hexagonal intermetallic Mg₂In (space group P6̄2m); r2SCAN; atomic volume 22.7 A^3/atom
hexagonal iridium copper zinc silicide (IrCuZn₄Si₂) (space group P6̄m2); HSEsol; computed E_gap 0.00 eV
orthorhombic zinc mercury sulfide (Zn₂HgS₃) (space group I2₁2₁2₁); PBEsol (remark: without LO-TO splitting); highest-frequency Γ mode without LO–TO splitting 335 cm⁻¹
tetragonal SnGeTe (space group P4/nmm); MACE-MPA-0 (machine-learned potential); lowest zone-center optical phonon frequency (negative if imaginary) 23.18 cm⁻¹
tetragonal iron aluminum silicide (Fe₄Al₃Si) (space group P4/mmm); PBEsol; atomic volume 11.1 A^3/atom
tetragonal cesium nickel bromide (Cs₂NiBr₅) (space group I4mm); r2SCAN (remark: without LO-TO splitting); highest-frequency Γ mode without LO–TO splitting 272 cm⁻¹
SrCu2 (space group Fd-3m); optB86b-vdW; density of electronic states g(E) within roughly 0.2 eV on either side of the Fermi level 0.637 states/eV per atom
trigonal GeSc₄STe₆ (space group P3̄m1); r2SCAN+rVV10 (remark: without LO-TO splitting); highest-frequency Γ mode without LO–TO splitting 276 cm⁻¹
orthorhombic InB₄N₅ (space group Imm2); SevenNet-0 (machine-learned potential); E_f -0.61 eV/atom
orthorhombic Ga₃NAs₂ (space group Imm2); vdW-DF3-opt1; density of electronic states g(E) within roughly 0.4 eV on either side of the Fermi level 0.044 states/eV per atom
tetragonal copper indium aluminum telluride (Cu₂InAlTe₄) (space group I4̄); HSE12; atomic volume 29.0 A^3/atom
Sc2InBN4 (space group Pm); HSE06; atomic volume 12.3 A^3/atom
Hg2ZnSeTe2 (space group Imm2), at 3 GPa; r2SCANh+SOC; atomic volume 28.9 A^3/atom
LaYCN2O2 (space group P3m1); WC (remark: doubtful); hole effective mass m_h* harmonically averaged over directions 1.843 m0
tetragonal SiGe₅ (space group P4̄m2); HSE06; E_f 0.01 eV/atom
rhombohedral gallium sulfide (GaS) (space group R3̄m), [11̄00], [0001] shear strain component = +1.12%; r2SCAN+D3(BJ); mean NN distance 2.328 Å; smallest first-neighbour distance of sulfur 2.328 Å; maximum distance from S to its first-shell neighbors 2.329 Å
CdSiP₂ chalcopyrite, ε_[100] = +0.5%, uniaxial; r2SCAN; strain-induced change in total energy 0.137 meV per atom; axial stress under uniaxial loading (tensile positive) 0.415 GPa
cuprite (Cu₂O); HSE06; computed E_gap 2.07 eV; vs measured: band gap = 2.2 eV (direct)
Ba4Pd2CuAuP4 (space group Imm2); r2SCAN; volumetric mass density 6.478 g/cm3; mean NN distance 2.741 Å; length of lattice vector a 4.247 Å; unit cell dimension b 18.76 Å; c-axis length 7.376 Å; average distance from Cu to its 3 nearest neighbors 2.383 Å
orthorhombic CdSnGeO₄ (space group Pmc2₁); SCAN+rVV10; computed E_g^dir 1.007 eV
Cs3Au2I (space group Immm), -1% uniaxial strain along [001]; HSE06; lowest zone-center optical phonon frequency (negative if imaginary) 26.57 cm⁻¹
monoclinic strontium calcium gallium arsenide (Sr₃Ca₃Ga₄As₈) (space group C2); HISS; computed E_gap 1.59 eV
InAl2P2Sb (space group P3m1); PET-MAD-S 1.6 (machine-learned potential); B_0 64 GPa
cubic intermetallic MoGa₃ (space group Pm3̄m); WC; density of electronic states g(E) within roughly 0.2 eV on either side of the Fermi level 0.717 states/eV per atom; mean carrier speed at the Fermi energy 4.646 10⁵ m/s; spin polarization near E_F 6.95 %; largest on-site spin moment 0.855 Bohr magnetons
trigonal strontium tin sulfide (SrSn₂S₃) (space group P3̄m1); WC; hole effective mass m_h* harmonically averaged over directions 0.230 m0
monoclinic potassium lithium tin sulfide (KLiSnS₂) (space group C2/m); HSE06; smallest first-neighbour distance of potassium 3.174 Å; maximum distance from K to its first-shell neighbors 3.654 Å
rhombohedral zirconium niobium carbide (ZrNb₂C₂) (space group R3̄m); PBEsol (remark: without LO-TO splitting); highest-frequency Γ mode without LO–TO splitting 616 cm⁻¹
hexagonal tantalum rhodium phosphide (TaRhP) (space group P6̄2m); vdW-DF3-opt1; density of electronic states g(E) within roughly 0.2 eV on either side of the Fermi level 0.533 states/eV per atom
InAl3As2Sb2 (space group R3m), +1.5% biaxial strain in the (0001) plane; PET-OMAD-S (machine-learned potential) (remark: without LO-TO splitting); highest-frequency Γ mode without LO–TO splitting 345 cm⁻¹
hexagonal intermetallic Ni₅In (space group P6̄2m); HSE06; total magnetic moment per atom 0.56 μ_B/atom
tetragonal intermetallic Pt₂CdGa (space group P4/mmm); HSE06; computed E_gap 0.00 eV
trigonal In₃AlPSb₃ (space group P3m1); r2SCAN (remark: without LO-TO splitting); highest-frequency Γ mode without LO–TO splitting 327 cm⁻¹